With TM, we obtain for AgSnBi (P-43m, cubic) a calculated VBM–CBM gap of 0.0 eV.
With MGGAC, we obtain for Y2Co2CIn2 (C2/m, monoclinic) (at 2.5 GPa) a mean density of states in a window of roughly ±0.2 eV centred on EF of 0.563 states/eV per atom.
Calculations on Sn3Ge2Si7 (P3m1, trigonal) ((11-20)-plane biaxial strain: +1%) with PBEsol yield a strain energy Es of 2.157 meV/atom and a direction-averaged in-plane stress σip (positive for tension) of 1.417 GPa.
With PBEsol+DMFT, we obtain for Ni2P (I4/mcm) (on the lattice of Ni2B) a maximum dynamically screened moment of a d shell in the paramagnetic state of 0.000 Bohr magnetons, a maximum short-time (τ = 0) d-shell moment of 0.922 Bohr magnetons and an effective mass enhancement of 1.123.
Calculations on ZrSn2S4Se2 (Cm, monoclinic) (+2.4% uniaxial strain parallel to [010]) with TASK yield an average electron effective mass of 0.78 mₑ.
With PBEsol, we obtain for ZrRh2Ga (Fm-3m, cubic) a volume per atom of 15 A^3/atom.
Calculations on La2Ni2O7 (Fd-3m, cubic) with r2SCAN yield a volume per atom of 12 A^3/atom.
With M06-HF, we obtain for NaHSe (C2/m) a calculated VBM–CBM gap of 8.0 eV.
Calculations on HfV3Cd2C2 (P3m1, trigonal) with PET-OMat-S (machine-learned potential) yield an elastic tensor component C44 of 54.70 GPa, a Poisson's ratio νH in the Hill approximation of 0.273, a longitudinal sound velocity vl (polycrystalline) of 4.976 km/s, a polycrystalline transverse sound velocity of 2.782 km/s and an elastic Debye temperature θD of 377.5 K.
Calculations on LaAg3AuSi2 (Amm2, orthorhombic) with N12 (remark: doubtful: it includes the strain energy of another functional's geometry) yield a heat of formation of -0.4 eV per atom.
With HSE06, we obtain for elpasolite Cs2KCrF6 a calculated VBM–CBM gap of 5.9 eV.
Calculations on Ru7Ir (I4/mmm, tetragonal) (keeping the Fe7Ir lattice) with r2SCAN yield a mean density of states in a window of roughly ±0.2 eV centred on EF of 1.268 states/eV per atom.